Calculated properties

ωB97X-D3(BJ) gives ScBr3 + CH3C(O)OH → Sc(CH3C(O)O)Br2 + HBr (protonolysis, gas phase) a Sc-O distance (new bond in the first product) of 2.07 Å, a Sc-O Mayer bond order (new bond in the first product) of 1.16, a Hirshfeld charge on the Sc in the first product of 0.59 e, a H-Br distance (new bond in the second product) of 1.42 Å and a H-Br Mayer bond order (new bond in the second product) of 0.99.